DFT results

## wurtzite GaN with Mg on 2.08% of the cation sites and O on 2.08% of the anion sites, stress-free, one quasi-random Ga47MgN47O cell, single domain
r2SCAN+rVV10 results
remark: this method missed its lab check
piezoelectric coefficient d33: 2.8 pm/V
piezoelectric coefficient d31: -1.5 pm/V
piezoelectric coefficient d15: -3.3 pm/V
d33,f of a substrate-clamped film along the c axis: 2.07 pm/V

## wz-AlN with a cation-site Sc concentration of 8.33%, zero external stress, random alloy modelled by one Al44Sc4N48 SQS, no domain walls
r2SCAN+rVV10 results
piezoelectric coefficient d33: 7.4 pm/V
piezoelectric coefficient d31: -2.9 pm/V
piezoelectric coefficient d15: -2.6 pm/V
d33,f of a substrate-clamped film along the c axis: 5.30 pm/V

## polar orthorhombic (Pca21) HfO2 with Ca on 3.12% of the cation sites and Nb on 6.25% of the cation sites, stress-free, one quasi-random Hf29Nb2CaO64 cell, single domain, axis 1 the long one and 3 along the polarization as counted from fluorite
DFT (LDA) results
remark: not checked against measurements
piezoelectric coefficient d33: -2.5 pm/V
piezoelectric coefficient d31: -1.7 pm/V
piezoelectric coefficient d32: -1.9 pm/V
piezoelectric coefficient d15: -1.5 pm/V
piezoelectric coefficient d24: 8.0 pm/V
d33,f of a substrate-clamped film along the c axis: -3.71 pm/V

## wz-Ga0.75Sc0.25N with a cation-site La concentration of 12.5%, zero external stress, random alloy modelled by one Ga30Sc12La6N48 SQS, no domain walls
hybrid DFT (HSE06) results
remark: the same calculation in r2SCAN+rVV10 missed its lab check
piezoelectric coefficient d33: 14.7 pm/V
piezoelectric coefficient d31: -6.1 pm/V
piezoelectric coefficient d15: -4.9 pm/V
d33,f of a substrate-clamped film along the c axis: 8.42 pm/V